DFT results

| crystal | system | functional | remark | result |
|---|---|---|---|---|
| amorphous ternary oxide containing indium and zinc in a mole ratio of 1 to 5 | O atom (neighbours Zn at 1.91 Å (which has 4 O), Zn at 1.92 Å (4 O), Zn at 1.95 Å (3 O), Zn at 2.01 Å (4 O); 2.63 Å from the defect) at an O vacancy holding one H (charge +1; as H on metal; the missing O was bonded to 4 Zn; nearest metals Zn at 1.9 Å, Zn at 2.0 Å, Zn at 2.0 Å, Zn at 2.6 Å and In at 3.0 Å) | LAK ΔSCF on r2SCAN geometries | not checked against measurements; a learned potential made the glass; without the cell's charged background, about 0.2 eV higher per unit of positive charge | core-electron binding energy shift ΔCEBE of O 1s from the O mean in the defect-free film 0.34 eV |
| near-interface W_Ga plus H in an a-HfO2/a-InGaZnO4 stack | a-InGaZnO4 side of interface 1, d = 1.4 Å | DFT-HSE06 | one site in one model; one charge is only metastable; the glass itself may hold the carrier; includes a wider rearrangement of the stack; an unsure charge correction; not checked against measurements | (+4/+3) charge transition level above the VBM of amorphous InGaZnO4 3.59 eV; (+4/+2) charge transition level above the VBM of amorphous InGaZnO4 3.06 eV |
| amorphous ternary oxide containing indium and zinc in a mole ratio of 1 to 3 | O atom (bonded to 1 In and 2 Zn; 3.19 Å from the defect) at an O vacancy (charge 0; the missing O was bonded to 1 In and 3 Zn; nearest metals Zn at 1.8 Å, Zn at 1.9 Å, In at 2.2 Å, Zn at 2.8 Å and Zn at 3.4 Å) | HSE06 on r2SCAN geometries | such values missed their lab check; a learned potential made the glass | ¹⁷O NMR quadrupolar coupling parameter C_Q 4.34 MHz |
| Ru(0001) slab with H adatoms in threefold fcc sites at full monolayer coverage | C atom (bonded to 3 H and N; one of 2 alike) of intact adsorbed SiH3(NMe2), θ = 0.99 nm⁻² | PBEsol ΔSCF on r2SCAN+rVV10 geometries | not checked against measurements | core-level C 1s binding-energy shift (relative to C bonded to 3 H and N in gaseous SiH3(NMe2), after adding the adsorbate-free surface's work function) -0.90 eV |